DFT results

W3Te4 [P63/m], +3% uniaxial strain along [1-100], other dimensions held by r²SCAN → lowest optical phonon at the zone centre (negative if imaginary) 36.66 cm⁻¹
VCrPt4 [Pmmm], uniaxial strain ε = -1.5% along [010] by r²SCAN (remark: doubtful; without LO-TO splitting) → top optical phonon 242 cm⁻¹
Cs2MoO2S2 [C2/c] by r²SCAN → energy of formation -1.76 eV per atom
K2S [Pnma] by DD-r2SCANH+SOC → calculated smallest direct gap 4.683 eV
CuPt7Ge2 [Cm] by r²SCAN → lowest optical phonon at the zone centre (negative if imaginary) 47.69 cm⁻¹
Tl2SBr5Cl [I4mm] by optPBE-vdW → highest zone-centre vibration of the computed cell 286.0 cm⁻¹
MgYAuGa [F-43m] by rSCAN (remark: doubtful) → density of states within about 0.2 eV of the Fermi level 0.320 states/eV per atom, mean Fermi velocity 8.806 10⁵ m/s
Zn2Al2Se5 [P-3m1] by rVV10 → bulk modulus 42 GPa